{"compound": "Cu deposited on Rh(100) at 300 K and 0.01 ML/s", "method": "PBE barriers and bonds in kinetic Monte Carlo", "log10 of the islands per cm²": 12.94, "seed left bare at 1 ML [%]": 7.10}
{"compound": "Cu/Pd(100) grown at −2% strain, 290 K and 0.001 ML s⁻¹", "method": "PBE barriers and bonds in kinetic Monte Carlo", "log10 of the islands per cm²": 12.84, "seed left bare at 1 ML [%]": 0.691}
{"compound": "Rh deposited on Rh(100) at 490 K at a rate of 0.003 ML/s", "method": "PBE barriers and bonds in kinetic Monte Carlo", "log10 of the islands per cm²": 12.51, "seed left bare at 1 ML [%]": 14.2}
{"compound": "Au/Pd(100) grown at +2% strain, 280 K and 0.001 ML s⁻¹", "method": "PBE barriers and bonds in kinetic Monte Carlo", "log10 of the islands per cm²": 12.78, "seed left bare at 1 ML [%]": 2.43}
{"compound": "Cu/Cu(100) at +2% strain, 560 K and 10 ML/s", "method": "PBE barriers and bonds in kinetic Monte Carlo", "log10 of the islands per cm²": 12.17, "seed left bare at 1 ML [%]": 2.59}
{"compound": "Pd on Rh(100), at 600 K and 7 ML/s", "method": "PBE barriers and bonds in kinetic Monte Carlo", "log10 of the islands per cm²": 12.19, "seed left bare at 1 ML [%]": 2.72}
{"compound": "Pd on Pd(100) at +2% strain, at 450 K and 0.2 ML/s", "method": "PBE barriers and bonds in kinetic Monte Carlo", "log10 of the islands per cm²": 12.59, "seed left bare at 1 ML [%]": 9.17}